| compound | case | theory | remark | result |
|---|---|---|---|---|
| (100)-oriented TiO2/HfO2 superlattice in the rutile structure | 2 and 1 cation planes in turn, stress-free, space group Pnn2, the ideal rutile cell's axes, single domain at 0 K and fixed strain | r²SCAN+rVV10 with PBEsol's Born charges and ε∞ | this method missed its lab check; the rutile cell can't hold a distortion that may lower it; the cell is polar, so this may be a frozen ferroelectric's response; undoped rutile TiO2 comes out much too soft | mean static permittivity 58.8; static permittivity normal to the layers 51.0; static permittivity along a 51.0; static permittivity along b 57.5; static permittivity along c 68.1 |
| perovskite CaTiO3 with 1 Ti vacancy and 2 O vacancies in 8 formula units | lowest arrangement found, stress-free, space group P1, pseudocubic axes a ≤ b ≤ c, single domain at 0 K and fixed strain | r²SCAN+rVV10 with PBEsol's Born charges and ε∞ | this method missed its lab check; the cell is polar, so this may be a frozen ferroelectric's response; r2SCAN+rVV10 overestimates undoped CaTiO3's permittivity | mean static permittivity 77.8; static permittivity along a 63.8; static permittivity along b 69.9; static permittivity along c 99.8 |